Q: What does PBEsol give for the (001) facet of Nb3WMo8 [Immm, no. 71] (9.5-Å-thick slab)?
A: The workfunction is 4.2 eV.

Q: What does r2SCAN give for substitutional erbium on the tin site (site 1 of 3) in Sn3Si5 [Pm, no. 6] (site fraction 1/12) (remark: doubtful: it includes the strain energy of another functional's geometry)?
A: The energy of substitution is 0.7 eV.

Task: estimate the r2SCAN result for the (110) surface of HfPd2In [P4/mmm] (7.1 Å film).
Answer: average distance from each atom to its closest neighbor 2.752 angstrom, slab thickness d between the centres of the outermost atoms 4.994 angstrom and minimum atomic pair distance r_min 2.679 angstrom

Q: What does rVV10 give for an ultrathin sheet of Zr3NbTe8 [R-3m, no. 166] (2-layer-thick film)?
A: The cleavage energy E_cl is 0.4 J m-2.

Task: estimate the r2SCAN result for the (100) facet of YbMgGe [Pnma, no. 62] (7.2-Å-thick slab) (remark: doubtful).
Answer: average DOS within approximately ±0.2 eV of the Fermi level 1.576 states/eV per atom

Q: What does HSE06 give for the (100) facet of MgHgTe2 [Pmn2_1, no. 31] (11.5-Å-thick slab)?
A: The computed E_g^dir is 2.006 eV.

Q: What does BEEF-vdW give for the (101) facet of MnFe2F8 [I-42m, no. 121] (8.7-Å-thick slab) (remark: not the ground state; doubtful: it includes the strain energy of another functional's geometry)?
A: The specific surface energy is 0.4 J m-2.

Task: estimate the HSE06 result for a neutral titanium vacancy in TiMnO4 [Cccm, no. 66] (36-site supercell) (remark: doubtful: the result may owe much to the strain of another method's geometry).
Answer: computed maximum gap around the Fermi energy 1.297 eV and computed highest occupied to lowest unoccupied eigenvalue gap 1.265 eV

Task: estimate the HSE03 result for the (001) facet of orthorhombic YPdAl (11.5-Å-thick slab) (remark: doubtful: it includes the strain energy of another functional's geometry).
Answer: specific surface energy 1.5 J m-2

Q: What does rev-vdW-DF2 give for InGaTe2 [P3m1, no. 156]?
A: The average DOS within approximately ±0.4 eV of the Fermi level is 0.051 states/eV per atom.

Q: What does HSE03 give for an ultrathin sheet of ZrSSe?
A: The computed band gap is 1.2 eV.

Q: What does r2SCAN give for the (100) facet of YIrPtSi2 [P4/nmm, no. 129] (4.1-Å-thick slab)?
A: The workfunction is 4.4 eV.

Q: What does PET-MAD-S 1.6 (machine-learned potential) give for substitutional tin on the aluminum site (11-fold site) in δ-Al3Ni2 [P-3m1, no. 164] (site fraction 1/18)?
A: The energy of substitution is 0.8 eV.

Task: estimate the r²SCAN+rVV10 result for substitutional arsenic on the selenium site (site 2 of 5) in TaSn4Se10 [P-3m1, no. 164] (site fraction 1/30).
Answer: energy of substitution 1.7 eV

Task: estimate the HSE06 result for substitutional lithium on the mercury site (site 2 of 3) in Hg3Zn3S4Se2 [Cm, no. 8] (site fraction 1/9).
Answer: computed maximum gap around the Fermi energy 1.379 eV and computed highest occupied to lowest unoccupied eigenvalue gap 0.000 eV

Task: estimate the r2SCAN result for Bi substituting for Si in chalcopyrite MgSiP2 [I-42d] (1 in 10).
Answer: net μ_spin per cell 1 μB and highest spin moment of any atom 0.115 μB

Q: What does GAM give for the (110) facet of orthorhombic platinum silicide [Pnma, no. 62] (9.1-Å-thick slab)?
A: The workfunction is 4.7 eV.
In the lab, PtSi (Pnma) shows a work function of 4.97 eV.

Q: What does PBEsol give for substitutional silver on the palladium site in TiPdZn2 [F-43m, no. 216] (site fraction 1/8)?
A: The average DOS within approximately ±0.4 eV of the Fermi level is 0.429 states/eV per atom.

Task: estimate the HSE06 result for the (010) facet of Sc5AlN6 [Cmmm, no. 65] (6.6-Å-thick slab).
Answer: E_vac − E_VBM 3.8 eV

Task: estimate the v2-sregTM result for Pt4Cu [I4/m, no. 87].
Answer: average DOS within approximately ±0.2 eV of the Fermi level 1.226 states/eV per atom

Task: estimate the SCAN+rVV10 result for HfTa2Ge2 [P4/mbm, no. 127].
Answer: average DOS within approximately ±0.4 eV of the Fermi level 0.298 states/eV per atom

Task: estimate the BEEF-vdW result for a (100) film of TiMo2Al2 (about 10 Å thick (on the ordered crystal's own axes), with Ge for the outermost Al).
Answer: workfunction 4.6 eV

Q: What does LDA give for Y2PTe [R3m, no. 160]?
A: The average DOS within approximately ±0.4 eV of the Fermi level is 0.438 states/eV per atom.

Task: estimate the HSE06 result for the (001) facet of Ra2PdO3 [Immm, no. 71] (13.5-Å-thick slab) (remark: doubtful: this k-mesh is coarse for a metal).
Answer: electron affinity (EA) 1.3 eV

Q: What does r2SCAN give for Ta2NbMoCo2 [Fmm2, no. 42]?
A: The unit-cell parameter a is 4.920 angstrom, the unit-cell edge length b is 8.660 angstrom, the cell parameter along the c axis is 8.427 angstrom, the mass density is 12.37 g cm⁻³, the average distance from each atom to its closest neighbor is 2.541 angstrom and the mean interatomic distance between molybdenum and its 15 nearest neighbouring atoms is 2.950 angstrom.

Q: What does r²SCAN+D3(BJ) give for TeSeO4 [Pmc2_1, no. 26]?
A: The onset energy of strong light absorption (abs. coeff. 10/μm) is 4.211 eV, the reflectivity R(λ = 589 nm) is 14.85 %, the n at 589 nm is 2.254, the extinction coefficient at 589 nm is 0.000, the n at 193 nm is 2.067 and the extinction coefficient at 193 nm is 1.446.

Q: What does r2SCAN give for a neutral zinc vacancy (8-fold site) in Sr3YZn4 [P4/mmm, no. 123] (32-site supercell)?
A: The average DOS within approximately ±0.4 eV of the Fermi level is 0.667 states/eV per atom.

Q: What does vdW-DF3-opt1 give for substitutional lead on the arsenic site in BaRu2AsP [I4mm, no. 107] (site fraction 1/5)?
A: The average DOS within approximately ±0.4 eV of the Fermi level is 0.417 states/eV per atom.

Q: What does LDA give for CaYAuGe [F-43m]?
A: The average DOS within approximately ±0.2 eV of the Fermi level is 0.340 states/eV per atom and the mean Fermi speed is 4.484 10⁵ m/s.

Q: What does HSE06 give for the (100) facet of Rb2N3I [P4/mbm, no. 127] (9.3-Å-thick slab)?
A: The electron affinity (EA) is 1.2 eV.

Task: estimate the r2SCAN result for the (110) surface of MgRh2Si [Fm-3m] (10.5 Å film) (remark: doubtful).
Answer: average DOS within approximately ±0.2 eV of the Fermi level 0.342 states/eV per atom

Q: What does r2SCAN give for a neutral radium vacancy in RaIn2P2 [P6_3/mmc, no. 194] (30-site supercell) (remark: doubtful)?
A: The net μ_spin per cell is 0.444 μB and the highest spin moment of any atom is 0.011 μB.